Computed values

r2SCAN meta-GGA run on scandium trifluoride (110) (Pm-3m, no. 221), terminated by half a layer of F, with ScF beneath, from the bulk band edges finished: electron affinity = 4.93 eV
r²SCAN+rVV10 run on CaY2Te2Se2 (111) (P2/m, no. 10), Se-terminated, with CaY2Te2 beneath, from the bulk band edges finished: electron affinity = 3.87 eV
HSE06 hybrid DFT run on Ba3ZnON2 (001) (P4/mmm, no. 123), Ba-terminated, with N beneath, from the bulk band edges (remark: The ionisation energy lies outside the usual range, so it may be wrong) finished: electron affinity = 0.11 eV
r2SCAN meta-GGA run on AgSnO(PO4) (C2/c, no. 15), (130) slab, terminated by 2 O, with 2 O and O beneath, from the bulk band edges finished: electron affinity = 4.62 eV
r2SCAN meta-GGA run on Ba5Er2Al2ZrO13 (P63/mmc), (0001) surface, ending in BaO over Al, from the bulk band edges (remark: 4f levels left out) finished: electron affinity = 2.25 eV
r²SCAN+rVV10 run on ZrP2Se6 (R3), (0001) surface, ending in 3 Se over P, from the bulk band edges finished: electron affinity = 4.53 eV
HSE06 hybrid DFT run on MgCuAs (101) (P4/nmm, no. 129), Mg-terminated, with Cu beneath, from the bulk band edges finished: electron affinity = 2.71 eV
r2SCAN meta-GGA run on SrCa3IrO6 (11-1) (C2, no. 5), Ca2O-terminated, with O beneath, from the bulk band edges finished: electron affinity = 2.86 eV
HSE06 hybrid DFT run on C5H5CoN5O3 (P-1), (010) surface, ending in N over H, from the bulk band edges finished: electron affinity = 4.25 eV
HSE06 hybrid DFT run on MgCd4Te5 (I-4m2), (001) surface, ending in half a plane of Cd over Te, Cd, Te, Cd, Te and Cd, from the bulk band edges finished: electron affinity = 3.76 eV
HSE06 hybrid DFT run on RuSbS (P21/c), (100) surface, ending in Sb over Ru, from the bulk band edges finished: electron affinity = 3.67 eV
HSE06 hybrid DFT run on Ag3FeF8 (110) (P1, no. 1), terminated by 2 F, with F and F beneath, from the bulk band edges finished: electron affinity = 8.84 eV
HSE06 hybrid DFT run on C30H26Cu3N4O10 (P-1), (010) surface, ending in H (out of 4 H) over half a plane of H, C, C, half a plane of H, C, 3 H (out of 4 H) and C, from the bulk band edges finished: electron affinity = 2.83 eV
HSE06 hybrid DFT run on Mg2CdZn2Se5 (Imm2), (010) surface, ending in ZnSe over CdSe, from the bulk band edges finished: electron affinity = 3.98 eV
HSE06 hybrid DFT run on Ru2Ge3 (Pbcn), (100) surface, ending in Ge over 2 Ru, from the bulk band edges finished: electron affinity = 3.72 eV
r2SCAN meta-GGA run on Sr2Al6O11 (010) (Pnnm, no. 58), O-terminated, with Al2O2 beneath, from the bulk band edges finished: electron affinity = 1.71 eV